Computed values

Q: What does r2SCAN+rVV10 give for In/Lu co-substituted wurtzite AlN with cation-site fractions of 4.17% In and 4.17% Lu (stress-free, one quasi-random Al44In2Lu2N48 cell)?
A: The mean Z*<sub>⊥</sub>(N), perpendicular to c is -2.56 e and the mean Born dynamical charge of N along [0001] or [001] (c axis) is -2.72 e.